| formula | case | method | remark | result |
|---|---|---|---|---|
| polar orthorhombic (Pca21) ZrO$_{2}$ with Sc on 3.12% of the cation sites and Ta on 3.12% of the cation sites | zero stress, one Zr$_{30}$ScTaO$_{64}$ special quasirandom structure (SQS) | PBEsol | - | ⟨ε^S⟩, static relative permittivity 26.5; static dielectric constant for E ∥ a (long axis), clamped cell 22.8; ε$_{22}$^S (static) 29.1; ε$_{cc}$(0) at fixed strain, c being the polar axis 27.6 |
| P42/nmc tetragonal HfO$_{2}$:(V,N), V on 3.12% of cation sites, N on 1.56% of anion sites | zero stress, one Hf$_{31}$VO$_{63}$N special quasirandom structure (SQS) | PBEsol | the same calculation in r2SCAN+rVV10 missed its lab check; the tetragonal cell is distorted, and is tetragonal only on average | ⟨ε^S⟩, static relative permittivity 29.5; smallest principal component of the clamped static dielectric tensor 19.3; intermediate principal value of the clamped static dielectric tensor 32.3; largest principal static dielectric constant at fixed strain 37.0 |